DFT results

PBE+rVV10L gives ordered Nb₀.₅Ta₀.₅W [P4/mmm, #123] a volume per atom of 16.9 Å³ per atom.